Calculated properties

At the B1WC level, ilmenite-type zinc metagermanate [R-3, no. 148] shows a theoretical largest eigenvalue gap in the neighborhood of the Fermi level of 4.086 eV and a theoretical HOMO-LUMO gap of 4.086 eV.

According to HSE, the point defect Ga_{In}[0] in InGaSe3 [Cc, no. 9] (calculated in a cell of 30 atoms) has a theoretical largest eigenvalue gap in the neighborhood of the Fermi level of 1.830 eV and a theoretical HOMO-LUMO gap of 1.830 eV.

At the HISS level, the point defect Zn_{Cd} (site 1 of 3) in Cd3Hg5Se8 [Pm, no. 6] (substituted fraction x = 1/6) shows a theoretical largest eigenvalue gap in the neighborhood of the Fermi level of 0.792 eV and a theoretical HOMO-LUMO gap of 0.792 eV.

When undoped BaMoO4 (scheelite, I41/a) is measured, the optical gap is 4.5 eV (powder, ball-milled 5 h at 500 rpm, crystallite size 24 nm, UV-Vis absorption). At the HSE level, the point defect Sr_{Ba} in tetragonal barium molybdate (x_Sr = 25%) shows a theoretical largest eigenvalue gap in the neighborhood of the Fermi level of 5.644 eV and a theoretical HOMO-LUMO gap of 5.644 eV.

Measurements on BaAl2O4 (P63) find a band gap of 5.8 eV (approximate). According to r²SCAN+D4, high-temperature hexagonal barium monoaluminate has a theoretical largest eigenvalue gap in the neighborhood of the Fermi level of 4.540 eV and a theoretical HOMO-LUMO gap of 4.540 eV.

According to GW (G0W0 from r²SCAN), MgHgSe2 [P21/m, no. 11] has a theoretical largest eigenvalue gap in the neighborhood of the Fermi level of 1.292 eV and a theoretical HOMO-LUMO gap of 1.292 eV.

At the GGA-PBEsol level, the point defect Cd_{Ga} (next to 2 As and 2 P) in Ga3Al4PAs6 [Cm, no. 8] (substituted fraction x = 1/6) shows a theoretical largest eigenvalue gap in the neighborhood of the Fermi level of 1.235 eV and a theoretical HOMO-LUMO gap of 0.000 eV.

According to r²SCAN+D3(BJ), Cd7Se3Te4 [R3m] has a theoretical largest eigenvalue gap in the neighborhood of the Fermi level of 0.653 eV and a theoretical HOMO-LUMO gap of 0.653 eV.